Computed values

- TiNiCd (space group P-62m), neutral Ni vacancy (next to 3 Cd, 2 Ni and 6 Ti), 27-atom cell: PBEsol density of states within about 0.4 eV of the Fermi energy 0.981 states/eV per atom